According to r2SCAN+rVV10, the reaction C=C + H2O → C(OH)-CH of one molecule with one C=C bond in hydrogenated amorphous carbon (a-C:H) with 36% H (modelled as C96H54) (at one 1.34 Å bond picked as typical, with the attacked C bonded to 1 H and 2 C, and the double bond's other C to 3 C at angles of 117° and 126° to the bond, at the transition state) (remark: the glass is a bond-switching model) has an imaginary frequency (rest of the glass fixed) of 142 cm^-1, a distance from the attacked C to the double bond's other C of 1.42 Å, a distance from the molecule-derived O to the attacked C site of 2.22 Å, an O(molecule)–H(transferred) distance of 1.71 Å and a distance from the double bond's other C to the transferred H of 1.16 Å.
According to RPBE//rev-vdW-DF2, the ligand dissociation step Al(N(CH3)2)2L* → Al(N(CH3)2)L* + N(CH3)2* (L = N,N'-dimethylacetamidinate) on Al/Co-terminated CoAl(110) (Me-amd: N,N'-dimethylacetamidinate) (remark: the program warned about an electronic state; a lower path, on which other bonds change too, may exist) has an apparent activation energy relative to the gas-phase reactant of 1.07 eV.
According to rev-vdW-DF2, a 4 ML MoS2 film with layer sequence (AbA)(BcB)(CaC)(AcA) (stacking sequence read from the bottom up, capital letters denote anions) (remark: not checked against measurements) has a lattice parameter fixed to that of the isolated monolayer of 3.163 Å, an interlayer E_bind (per interface) of 22.70 meV/Å², a dipole potential step (upper vacuum relative to lower vacuum) of -126.3 mV and a perpendicular 2D polarization P_⊥ (positive from bottom to top) of -1.118 pC/m.
According to ωB97M-V//ωB97X-D3(BJ), the gas-phase dissociation CuCl(CNMe)⁻ → CuCl + CNMe⁻ (as loosely held pieces) (CNMe: methyl isocyanide) (remark: not checked against measurements) has an energy change on dissociation at 0 K of 2.84 eV.